{"formula": "rhombohedral K2LiNiCl6", "sg": "#166", "xc": "r2SCAN+U", "mean Bader basin volume (K) [Å³]": 21.9, "mean Bader basin volume (Li) [Å³]": 3.5, "mean Bader basin volume (Ni) [Å³]": 9.3, "mean Bader basin volume (Cl) [Å³]": 29.6}
{"formula": "tetragonal Tl2HgSnS4", "sg": "#121", "xc": "r2SCAN+rVV10", "mean Bader basin volume (Tl) [Å³]": 26.9, "mean Bader basin volume (Hg) [Å³]": 22.9, "mean Bader basin volume (Sn) [Å³]": 17.4, "mean Bader basin volume (S) [Å³]": 27.4}